Computed values

With scalar-relativistic Hartree-Fock, we obtain for the technetium–cesium neutral-atom pair in isolation (different orbitals for different spins, lowest state found) (remark: unlike r2SCAN's) a number of unpaired electrons (n_α − n_β) at r = 0.5 Å of 2, a number of unpaired electrons (n_α − n_β) at r = 0.6 Å of 4, a number of unpaired electrons (n_α − n_β) at r = 1.8 Å of 2, a number of unpaired electrons (n_α − n_β) at r = 2 Å of 4 and a number of unpaired electrons (n_α − n_β) at r = 2.2 Å of 4.
Calculations on the nitrogen–neon neutral-atom pair in isolation (different orbitals for different spins, lowest state found) with scalar-relativistic PBE0 (remark: unlike r2SCAN's) yield a number of unpaired electrons (n_α − n_β) at r = 0.7 Å of 3.